Simulation summary

Calculations on Nb1 O6 Ru1 Sr2 (P4/mmm) with PW91 yield a volume of 13.0 Å³/atom.
With PBE, we obtain for Co3PdSi4 (R3) a volume of 11.7 Å³/atom.
Calculations on TaW3Si8 (Cmmm) with PBEsol yield a theoretical band gap of 0.00 eV.
Calculations on CoAuAl3 (P3m1) (-2% uniaxial strain along [0001]) with LDA yield a lattice constant a of 4.112 Å, a lattice constant c of 4.974 Å, a density of 7.680 g/cm³, a mean distance to the nearest neighbour of 2.420 Å, a shortest distance from Au to its first shell of neighbours of 2.467 Å and a longest distance from Au to its first shell of neighbours of 2.828 Å.